Simulation summary

Within MEAM (force field), Pt3Mo (Pmmn) (remark: without LO-TO splitting) is found to have a highest-frequency Γ mode without LO–TO splitting of 228 cm-1.